Compound	Space group	Method	Result
Ti3NbAu2C2	P3m1, No. 156	r2SCAN	interband ε2 at 3 eV 13; interband ε2 at 5 eV 11
CuAu3Al	C2/m, No. 12	r2SCAN	interband ε2 at 3 eV 9.3; interband ε2 at 5 eV 5.2
Ca2La2Pt3	R-3m	r2SCAN	interband ε2 at 3 eV 11; interband ε2 at 5 eV 8.5
YbPtIn4	Cmcm, No. 63	r2SCAN	interband ε2 at 3 eV 12; interband ε2 at 5 eV 4.6
PtGeSi	P21/c, No. 14	r2SCAN	interband ε2 at 3 eV 16; interband ε2 at 5 eV 10
RbI2Br4	Fddd	r²SCAN+rVV10	interband ε2 at 0.5 eV 0.19; interband ε2 at 0.75 eV 0.15; interband ε2 at 1 eV 0.12; interband ε2 at 1.25 eV 1.9; interband ε2 at 1.5 eV 0.61; interband ε2 at 2 eV 2.7
MgZrRhCu	F-43m	r2SCAN	interband ε2 at 0.5 eV 94; interband ε2 at 0.75 eV 36; interband ε2 at 1 eV 18; interband ε2 at 1.25 eV 11; interband ε2 at 1.5 eV 8.6; interband ε2 at 2 eV 9.9
IrIn6	P4/mmm, No. 123	r2SCAN	interband ε2 at 3 eV 12; interband ε2 at 5 eV 3.6
ScAg3In	Cmcm, No. 63	r2SCAN	interband ε2 at 0.5 eV 34; interband ε2 at 0.75 eV 29; interband ε2 at 1 eV 31; interband ε2 at 1.25 eV 38; interband ε2 at 1.5 eV 30; interband ε2 at 2 eV 16
LaMgBi2	P4/mmm	r²SCAN+rVV10	interband ε2 at 3 eV 13; interband ε2 at 5 eV 7.8
Zr2Te3	C2/m, No. 12	r²SCAN+rVV10	interband ε2 at 3 eV 8.5; interband ε2 at 5 eV 8.7
La5AlTe4	I4/m	r²SCAN+rVV10	interband ε2 at 0.5 eV 23; interband ε2 at 0.75 eV 15; interband ε2 at 1 eV 17; interband ε2 at 1.25 eV 11; interband ε2 at 1.5 eV 9.0; interband ε2 at 2 eV 7.4
HfVCo4	F-43m, No. 216	r2SCAN	interband ε2 at 3 eV 15; interband ε2 at 5 eV 8.4
RhHg2	P4/mmm, No. 123	r2SCAN	interband ε2 at 3 eV 8.8; interband ε2 at 5 eV 8.4
Sr3AuZn	Pmmn, No. 59	r2SCAN	interband ε2 at 0.5 eV 78; interband ε2 at 0.75 eV 44; interband ε2 at 1 eV 32; interband ε2 at 1.25 eV 17; interband ε2 at 1.5 eV 11; interband ε2 at 2 eV 5.2
Ca2YAl	P4mm, No. 99	r2SCAN	interband ε2 at 0.5 eV 74; interband ε2 at 0.75 eV 48; interband ε2 at 1 eV 45; interband ε2 at 1.25 eV 25; interband ε2 at 1.5 eV 18; interband ε2 at 2 eV 11
Ag2BeSnTe4	I-42m, No. 121	r²SCAN+rVV10	interband ε2 at 0.5 eV 4.7; interband ε2 at 0.75 eV 5.9; interband ε2 at 1 eV 3.2; interband ε2 at 1.25 eV 2.8; interband ε2 at 1.5 eV 3.5; interband ε2 at 2 eV 3.1
Cu3Ag	Cmmm, No. 65	r2SCAN	interband ε2 at 0.5 eV 11; interband ε2 at 0.75 eV 2.9; interband ε2 at 1 eV 1.1; interband ε2 at 1.25 eV 0.56; interband ε2 at 1.5 eV 0.34; interband ε2 at 2 eV 5.6
SrCaAuSi3	Fmmm, No. 69	r2SCAN	interband ε2 at 3 eV 13; interband ε2 at 5 eV 6.9
Ca3Au2Bi	P-3m1, No. 164	r2SCAN	interband ε2 at 0.5 eV 40; interband ε2 at 0.75 eV 24; interband ε2 at 1 eV 36; interband ε2 at 1.25 eV 27; interband ε2 at 1.5 eV 27; interband ε2 at 2 eV 16
MgCu3Ga3	R-3	r2SCAN	interband ε2 at 0.5 eV 48; interband ε2 at 0.75 eV 20; interband ε2 at 1 eV 13; interband ε2 at 1.25 eV 11; interband ε2 at 1.5 eV 9.8; interband ε2 at 2 eV 18
Y6Ir5Ag	Immm, No. 71	r2SCAN	interband ε2 at 3 eV 8.8; interband ε2 at 5 eV 11
MgAg4Zn8	Pmm2, No. 25	r2SCAN	interband ε2 at 0.5 eV 119; interband ε2 at 0.75 eV 66; interband ε2 at 1 eV 40; interband ε2 at 1.25 eV 20; interband ε2 at 1.5 eV 15; interband ε2 at 2 eV 13
Mg3AuIn	Pm-3m, No. 221	r2SCAN	interband ε2 at 0.5 eV 117; interband ε2 at 0.75 eV 94; interband ε2 at 1 eV 70; interband ε2 at 1.25 eV 34; interband ε2 at 1.5 eV 22; interband ε2 at 2 eV 13
Y2NS	P63/mmc, No. 194	r2SCAN	interband ε2 at 3 eV 2.8; interband ε2 at 5 eV 3.8
Au5Sb4	I4/m, No. 87	r²SCAN+rVV10	interband ε2 at 0.5 eV 93; interband ε2 at 0.75 eV 64; interband ε2 at 1 eV 46; interband ε2 at 1.25 eV 40; interband ε2 at 1.5 eV 34; interband ε2 at 2 eV 21
ordered Ba2SeBr0.5Cl0.5	P2/m, No. 10	r²SCAN+rVV10	interband ε2 at 3 eV 0.27; interband ε2 at 5 eV 2.9
CaIrGe2	Cmcm, No. 63	r2SCAN	interband ε2 at 0.5 eV 38; interband ε2 at 0.75 eV 23; interband ε2 at 1 eV 26; interband ε2 at 1.25 eV 21; interband ε2 at 1.5 eV 14; interband ε2 at 2 eV 12
Sr2Mg4Au3In	P-4m2, No. 115	r2SCAN	interband ε2 at 3 eV 3.9; interband ε2 at 5 eV 4.4
Ti2PtAuAl2	P-6m2, No. 187	r2SCAN	interband ε2 at 3 eV 10; interband ε2 at 5 eV 11
La6CoIrSn2	C2/m, No. 12	r2SCAN	interband ε2 at 3 eV 14; interband ε2 at 5 eV 7.0
MgPd2Sn	Fm-3m	r2SCAN	interband ε2 at 3 eV 12; interband ε2 at 5 eV 6.2